DFT results

According to DFT (r2SCAN), the (1 1 1) surface plane of Mn₃Cu in C2/m, monoclinic has an E_surf of 1.55 J/m^2.

At the r2SCAN+rVV10 level, the (0 0 1) surface plane of Pb₇ZnTi₁₂O₃₂ in Cm, monoclinic shows an E_surf of 0.30 J/m^2.

According to DFT (r2SCAN), the (20-23) surface of Ta2V3Si in P63/mmc has an E_surf of 2.85 J/m^2.

According to r2SCAN+rVV10, the (20-1) surface of Na3InBi2 in P21/c has an E_surf of 0.43 J/m^2.

At the DFT (r2SCAN) level, the (0 1 0) surface plane of Zr₂Cu₂Al in Cmmm, orthorhombic shows an E_surf of 1.90 J/m^2.

At the DFT (r2SCAN) level, the (1 0 5) surface plane of HoRh₂Si₂ in I4/mmm, tetragonal shows an E_surf of 1.83 J/m^2.

According to DFT (r2SCAN), the (011̄8) surface plane of barium manganate(V) in R3̄m, rhombohedral has an E_surf of 0.61 J/m^2.

According to r2SCAN+rVV10, the (112̄2) surface plane of Sc₅Pb₃ in P6₃/mcm, hexagonal has an E_surf of 1.31 J/m^2.